Task: estimate the DFT-HSE06 result for Mg2Au2Al (C2/m).
Answer: volume 19 Å³/atom

Q: What does DFT-r2SCAN give for tetragonal Ba<sub>2</sub>Cs<sub>2</sub>AsSb (P4mm) (remark: without LO-TO splitting)?
A: The top optical phonon is 116 cm-1.

Q: What does DFT (LDA) give for rhombohedral vanadium sesquioxide (-1.2% (10-10) biaxial strain)?
A: The density of states within about 0.2 eV of the Fermi level is 0.745 states/eV per atom, the spin polarisation near the Fermi level is 51.81 % and the largest spin moment on one atom is 1.300 μB.
In experiments on unstrained V2O3 (R-3c), the ordered moment is 1.2 μB (for V).

Task: estimate the DFT-PBEsol result for rhombohedral InKO<sub>2</sub> (R-3m).
Answer: volume 14 Å³/atom

Q: What does GW (G0W0 from r²SCAN) give for monoclinic Ga<sub>2</sub>Ag<sub>2</sub>TeSe<sub>3</sub> (C2)?
A: The calculated smallest direct gap is 1.351 eV.

Q: What does DFT-PBEsol give for orthorhombic NbTiSiGe (Pmm2) (remark: without LO-TO splitting)?
A: The top optical phonon is 376 cm-1.

Q: What does DFT-PBEsol give for tetragonal InCu<sub>5</sub>Te (P4/mmm)?
A: The lowest optical phonon at the zone centre (negative if imaginary) is 73.71 cm⁻¹, the resistivity from phonons at 300 K (in the basal plane) is 11.17 μΩ cm, the resistivity from phonons at 300 K (along c) is 17.54 μΩ cm, the electron-phonon coupling constant λ is 0.276 and the electrons' mean free path at 300 K is 13.20 nm.

Q: What does DFT-r2SCAN give for cubic SnFe<sub>2</sub>Ti (Fm-3m) (lattice parameters set to TiRu<sub>2</sub>Sn values) (remark: doubtful)?
A: The mean distance to the nearest neighbour is 2.707 Å and the mean distance from the Fe site to its 8 nearest neighbours is 2.707 Å.